Calculated properties

Task: estimate the DFT (PBEsol) result for Hf₂Nb₃V₃S₁₂ (P1, no. 1).
Answer: arithmetic mean of the Voigt and Reuss shear moduli 42.24 GPa, VRH Young's modulus 103.7 GPa, maximum phonon frequency at Γ (simulation cell) 435.2 cm-1, ΔE_mix vs. R3̄ HfNb₃S₆ and R3̄ HfV₃S₆ 7.676 meV atom⁻¹, Poisson's ratio (Hill) 0.228 and polycrystalline P-wave velocity 4.880 km/s

Task: estimate the DFT (PBEsol) result for Ca₃AsBr₃ (Pm3̄m, no. 221) (remark: without LO-TO splitting).
Answer: top zone-centre optical mode 198 cm-1

Task: estimate the DFT (PBEsol) result for Ta₂TiGeSi₅ (C2, no. 5).
Answer: ρ(300 K) 14.2 μΩ-cm

Task: estimate the PET-OMat-S (machine-learned potential) result for Cd3ZnS3Te (P3m1) (-1.5% biaxial strain in the (0001) plane).
Answer: cell volume per atom 26.4 Å³/atom